bixbyite In₂O₃ (Ia3̄), O monovacancy, charge +1, spin 1/2, about C1 symmetry, nucleus: In with 5 O at 2.11 to 2.16 Å, 4.06 Å from the atom with the most spin | HSE06 hybrid DFT (remark: probably depends on the cell's size; the isotropic part lacks core polarization) | A_iso(¹¹⁵In): 688 MHz | ¹¹⁵In anisotropic HF coupling A_aniso (A∥ = A_iso + 2A_aniso): 14.1 MHz
InGaZnO4 (P2/m), W on In's site next to a vacancy of Ga, Ga and Zn ordered in rows, charge +2, spin 1, on the In site with 6 O at a mean 2.19 Å, about C1 symmetry, nucleus: In with 6 O at 2.11 to 2.29 Å, 4.99 Å from the atom with the most spin | DD-PBE0 on HSE06 geometries (remark: the isotropic part lacks core polarization) | A_iso(¹¹⁵In): -5.16 MHz | ¹¹⁵In anisotropic HF coupling A_aniso (A∥ = A_iso + 2A_aniso): 0.11 MHz